With r²SCAN, we obtain for Ac3CoO6 (actinium cobalt oxide) in Cmc2_1 (remark: the magnetic order is undecided) a magnetization M of 0.40 μ_B/atom.
Calculations on bazirite (barium zirconium silicate) with diffusion Monte Carlo on cohesion (with LDA's fixed nodes, against r2SCAN) yield a DMC correction to E_coh of -0.02 eV per atom.
With r²SCAN, we obtain for zirconium nickel tin half-Heusler a relative total energy ΔE of the ZrBeSi-type polymorph of 257 meV/atom.
Calculations on the (0001) surface of Zr5Ir3 in P63/mcm with r²SCAN yield a vacuum work function of 3.48 eV.
Calculations on MgCoGa in Imma with r²SCAN yield a maximum local magnetic moment of 1.52 μB, a spontaneous magnetization of 0.37 T, a Fermi-level spin polarization magnitude of 32 % and a min(E_non-FM) − EFM of 10 meV per magnetic atom.
Calculations on a (21-30) slab of CsTaTe3 (cesium tantalum telluride) in P6_3/mmc with r2SCAN+rVV10 yield a surface energy per unit area of 0.25 J/m².
With r²SCAN, we obtain for a (01-11) slab of MgSr2BaSi2O8 in P-3m1 (remark: may be polar) a surface energy per unit area of 1.88 J/m².
Calculations on AgMgF3 (silver magnesium fluoride) in Imma with r²SCAN yield a magnetization M of 0.00 μ_B/atom.
With r2SCANh, we obtain for KCu2NbS4 (potassium copper niobium sulfide) in Ama2 a calculated Eg (direct) of 2.67 eV, a ρ of 3.40 g/cm3 and a decomposition energy ΔEd (compound minus competing phases) of -6 meV/atom.
With r²SCAN, we obtain for CaZn2P2 (calcium zinc phosphide) in P-3m1 a formation energy per atom of -0.85 eV per atom.
With r2SCAN+rVV10, we obtain for the (013) surface of C4N4Te in P212121 a surface energy per unit area of 0.19 J/m².
Calculations on SrBa2SeO6 in Fm-3m with HSE yield a calculated Eg (direct) of 4.67 eV.
With DD-r2SCANH with spin-orbit coupling, we obtain for double perovskite YBa2SbO6 a DD-r2SCANH minimum direct gap minus fundamental gap of 0.00 eV.
With HSE06+D3, we obtain for Zn2SeS in P-4m2 a calculated Eg (direct) of 2.85 eV, a calculated band-gap energy (incl. SOC) of 2.75 eV, a ρ of 4.86 g/cm3 and a decomposition energy ΔEd (compound minus competing phases) of 10 meV/atom.
Calculations on Ge4Te3S in Pc with r2SCAN+rVV10 yield a G of 22 GPa and a modulus of elasticity of 53 GPa.
With r²SCAN, we obtain for SrAl2O4 in C2 a formation energy per atom of -3.31 eV per atom. As measured, SrAl2O4 (P21) has a formation enthalpy of -3.4654 eV/atom (298 K).